Benchmark for ThSe3 (P21/m)

Density
- calculated, rev-vdW-DF2: 6.74 g/cm³
- calculated, vdW-DF-cx: 6.86 g/cm³
- calculated, r2SCAN+rVV10: 6.7 g/cm³
- calculated, r2SCAN+D3(BJ): 6.69 g/cm³
- lab: 6.77 g/cm³ (ZrSe3 type, X-ray density from lattice parameters, X-ray diffraction)
- lab: 6.69 g/cm³ (ZrSe3 type, directly measured, not X-ray)